At the r²SCAN-D4/SMD//B3LYP-D4 level, aqueous Zr-O scission with the HF/H3O⁺ pair as the etchant (Zr(OH)2F-OZr(OH)3 cluster for ZrO2) (1 M preassembled etchant plus 3 more explicit water molecules, initial binding of the incoming ligand at the metal, not the lowest channel identified) (remark: this method missed its lab check; the metal has fewer neighbors than in many solids, so may react far more easily than its film; the metal may hold too few waters; ωB97M-V's barriers on metals are below measured ones; forms with a further bridge, which can be much lower, were left out) shows an effective activation Gibbs energy at 25 °C (maximum rise above the lowest preceding minimum, reactants included) of 57.9 kJ mol⁻¹.